(111)-oriented aluminum with 7.3 × 10¹⁴ hydrogen atoms/cm² added to its bare surface, recoil ejection of AlH from the surface, single trajectory, E_recoil = 3.967 eV, AlH kicked collectively along the outward normal, 2 Al–Al + 3 Al–H bonds to the surface, Al depth 1.58 Å below the top atom, cell area 0.83 nm², 0 K
functional: r²SCAN molecular dynamics
remark: the fragment may still share charge with the slab where its flight was stopped
angle of its flight from the normal (as the AlH4 comes clear): 1 degrees
kinetic energy of its lateral motion (as the AlH4 comes clear): 0.00 eV
kinetic energy of its rotation and vibration (as the AlH4 comes clear): 0.17 eV
kinetic energy of the slab (as the AlH4 comes clear): 0.10 eV
largest displacement in the slab (as the AlH4 comes clear): 0.22 Å